Simulation summary

chalcopyrite ZnSiP2 [I-42d] | HSE06 | calculated least direct gap 1.98 eV [observed: smallest direct gap = 2.96 eV (298 K)]
trigonal ordered Mg0.2Zn0.8S [P3m1] | HSE06 | static permittivity 8.0
tetragonal Cu4SmP2 [P4_2/mnm] | r²SCAN | shear modulus 58 GPa | Young's modulus 151 GPa
cubic In2Y6O [Fm-3m] | PBEsol | volume 24.3 Å³ per atom
monoclinic Sn5Te6 [C2/m], temperature: 300 | r²SCAN (remark: without scattering by electrons; metallic, and in good metals electrons carry most of the heat; the lattice part leaves out scattering by electrons, so may be too high) | lattice thermal conductivity in its best direction at 300 K by the Boltzmann equation in r2SCAN 1.39 W/(m K) | mean lattice thermal conductivity with one isotope of each element at 300 K by the Boltzmann equation in r2SCAN 1.13 W/(m K) | lattice thermal conductivity along a at 300 K by the Boltzmann equation in r2SCAN 1.19 W/(m K) | lattice thermal conductivity along b at 300 K by the Boltzmann equation in r2SCAN 1.05 W/(m K) | lattice thermal conductivity along c at 300 K by the Boltzmann equation in r2SCAN 1.28 W/(m K)
monoclinic Nb2Ce5O12 [C2/m] | r²SCAN | density 6.36 g/cm³ | energy above competing phases -2 meV/atom | cohesive energy 7.02 eV/atom
Ba2Sn [Pnma], (001) surface | r2SCAN+rVV10 | ionization potential 2.33 eV
tetragonal AlTiIr2 [I4/mmm] | r²SCAN | volume 14.2 Å³ per atom
orthorhombic TiSr7N6 [Pbcn] | HSE06, with r2SCAN's spin-orbit correction | calculated band gap in the photodiode 2.41 eV
monoclinic In3AsS3 [Cm] | Boltzmann equation in r2SCAN+rVV10 | share of the lattice thermal conductivity that is tunnelling between modes at 300 K by the Boltzmann equation in r2SCAN 3.13 % | ratio of the best direction's lattice thermal conductivity to the worst's at 300 K by the Boltzmann equation in r2SCAN 2.91 | lattice thermal conductivity in its worst direction at 300 K by the Boltzmann equation in r2SCAN 1.25 W/(m K) | mean width of the phonons, as a share of their frequency, at 300 K by the Boltzmann equation in r2SCAN 2.40 % | mean lattice thermal conductivity at 300 K by the Boltzmann equation in r2SCAN 2.40 W/(m K) | mean lattice thermal conductivity in r2SCAN with dispersion forces at 300 K in grains of 20 nm 1.13 W/(m K)
tetragonal BaSe3 [P-42_1m] | vdW-DF-cx | density 5.72 g/cm³ | energy above competing phases -48 meV/atom [observed: density = 5.52 g/cm³ (BaS3 type, X-ray powder diffraction)]
tetragonal AlMn2Si [I4/mmm] | r²SCAN | largest atomic moment 2.99 μB | magnetisation 0.00 T | size of the spin polarisation at Fermi level 0.00 % | lead of parallel spins over the best other order -52 meV per magnetic atom